Simulation summary

With DFT (PBEsol), we obtain for a substitutional Au impurity at the Mg site in MgCuP [P63/mmc] (1/24 substitution) a density of states within about 0.4 eV of the Fermi level of 0.113 states/eV per atom.
With TM, we obtain for a substitutional vanadium impurity at the Nb site in Nb3S4 [P63/m] (1/12 substitution) a density of states within about 0.4 eV of the Fermi level of 0.451 states/eV per atom.
Calculations on the neutral Sb vacancy in Sc4SbTe3 [Cmmm] (32-atom supercell) with HSE12s yield a density of states within about 0.4 eV of the Fermi level of 0.479 states/eV per atom.
Calculations on the neutral Ni vacancy (site 2 of 5) in WNi14Ga [P4/mmm] (32-atom supercell) with HLE17 yield a density of states within about 0.4 eV of the Fermi level of 1.047 states/eV per atom, a spin polarisation near the Fermi level of -49.19 %, a net spin moment of the cell of 8.445 μB and a largest spin moment on one atom of 0.692 μB.
Calculations on a substitutional Sn impurity at the Ga site (12-fold site) in IrGa2 [P-62m] (1/18 substitution) with DFT (r2SCAN) yield a density of states within about 0.4 eV of the Fermi level of 0.277 states/eV per atom.
With optPBE-vdW, we obtain for Al substituting for Ge (site 2 of 2) in Ge2Si5C5Sn2 [R3m] (1 in 6) a density of states within about 0.4 eV of the Fermi level of 0.146 states/eV per atom.
With DFT (PBEsol), we obtain for Ba2CaIn2Sb4 [C2/m] (remark: doubtful) a density of states within about 0.4 eV of the Fermi level of 0.294 states/eV per atom.
With r²SCAN+D3(BJ), we obtain for neutral Ga on the Sc site in Sc6Ga2O [Fm-3m] (36-atom supercell) a density of states within about 0.4 eV of the Fermi level of 0.912 states/eV per atom.
With DFT (LDA), we obtain for Mo3B2 [P4/mbm] a density of states within about 0.4 eV of the Fermi level of 0.531 states/eV per atom.
Calculations on a substitutional Li impurity at the Ti site in dititanium carbide [I41/amd] (1/16 substitution) with WC yield a density of states within about 0.4 eV of the Fermi level of 0.630 states/eV per atom.
With DFT (r2SCAN), we obtain for Nb8Pt [Fmmm] a density of states within about 0.4 eV of the Fermi level of 0.858 states/eV per atom.
With r²SCAN+D3(BJ)+SOC, we obtain for a neutral Zr interstitial in ZrTaSn2Se8 [P2/m] (36-atom cell) a density of states within about 0.4 eV of the Fermi level of 0.309 states/eV per atom.
Calculations on ZnCdGa [P4/nmm] with hybrid DFT (HSE06) yield a density of states within about 0.4 eV of the Fermi level of 0.290 states/eV per atom.
Calculations on a neutral C interstitial in Ba2PtCuSb2 [P-6m2] (24-atom cell) with DFT (r2SCAN) yield a density of states within about 0.4 eV of the Fermi level of 0.309 states/eV per atom.
With SG4, we obtain for Sc3In2Te6 [C2/m] a density of states within about 0.4 eV of the Fermi level of 0.291 states/eV per atom.
With HISS, we obtain for the neutral In vacancy (10-fold site) in In5Al [Fmmm] (24-atom supercell) a density of states within about 0.4 eV of the Fermi level of 0.411 states/eV per atom.
Calculations on a substitutional Cd impurity at the In site in ScPtPdIn [F-43m] (1/8 substitution) with r²SCAN+SOC yield a density of states within about 0.4 eV of the Fermi level of 0.464 states/eV per atom.
Calculations on the neutral vanadium vacancy (next to 4 Ru and 4 V) in V3Ru [Fm-3m] (32-atom supercell) with DFT (PBEsol) yield a density of states within about 0.4 eV of the Fermi level of 0.865 states/eV per atom.
Calculations on the neutral Mg vacancy in Mg6Y2Zr [P6/mmm] (27-atom supercell) with DFT (PBEsol) yield a density of states within about 0.4 eV of the Fermi level of 0.878 states/eV per atom.
Calculations on a substitutional Ti impurity at the Ta site (site 1 of 4) in Ta2CN [P-6m2] (doped with 12.5% titanium) with DFT (LDA) yield a density of states within about 0.4 eV of the Fermi level of 0.580 states/eV per atom, a net spin moment of the cell of 0.000 μB and a largest spin moment on one atom of 0.000 μB.
Calculations on ZrPd9Sb2 [P4/mmm] with LAK yield a density of states within about 0.4 eV of the Fermi level of 0.436 states/eV per atom.
Calculations on a neutral Mo vacancy (next to 6 S) in NbMo3S7Se [Cm] (24-atom cell) with GFN1-xTB (tight binding) (remark: doubtful: the cell, or its vacuum, may be too small for this result) yield a density of states within about 0.4 eV of the Fermi level of 0.283 states/eV per atom.
With HISS, we obtain for Hf substituting for Sr in Sr2Cu4GeAs3 [C222] (1 in 6) a density of states within about 0.4 eV of the Fermi level of 0.134 states/eV per atom.
With r²SCAN+rVV10, we obtain for a substitutional vanadium impurity at the Mo site in Ta2MoPd [P4/mmm] (1/8 substitution) a density of states within about 0.4 eV of the Fermi level of 0.791 states/eV per atom.
Calculations on Zr4Zn2In5 [P2/m] with DFT (LDA) yield a density of states within about 0.4 eV of the Fermi level of 0.483 states/eV per atom.
With DFT (r2SCAN), we obtain for a substitutional Ge impurity at the Si site in YCuSi [Pmmm] (1/8 substitution) a density of states within about 0.4 eV of the Fermi level of 0.448 states/eV per atom.
Calculations on TaNbW4 [P-1] with DFT (LDA) yield a density of states within about 0.4 eV of the Fermi level of 0.432 states/eV per atom.
With hybrid DFT (HSE06), we obtain for a substitutional Hg impurity at the Al site (site 1 of 2) in Ta2Ru5Al3 [P-1] (1/9 substitution) a density of states within about 0.4 eV of the Fermi level of 0.310 states/eV per atom.
With optB86b-vdW, we obtain for Bi substituting for W in VWCr2 [P4/mmm] (1 in 8) a density of states within about 0.4 eV of the Fermi level of 0.775 states/eV per atom.
Calculations on a substitutional Nb impurity at the Pd site in Pd2In3 [P-3m1] (doped with 8.33% niobium) with DFT (r2SCAN) yield a density of states within about 0.4 eV of the Fermi level of 0.357 states/eV per atom.
With HISS, we obtain for MgTi2Pt2 [P4/mbm] a density of states within about 0.4 eV of the Fermi level of 0.397 states/eV per atom.
With DFT (r2SCAN), we obtain for Ti4Ni2Al5 [P2/m] a density of states within about 0.4 eV of the Fermi level of 0.616 states/eV per atom, a shear modulus (Hill average) of 77.81 GPa, a Young's modulus (Hill average) of 193.5 GPa, a Poisson's ratio (Hill average) of 0.243, a longitudinal speed of sound in a polycrystal of 7.246 km/s and a transverse speed of sound in a polycrystal of 4.221 km/s.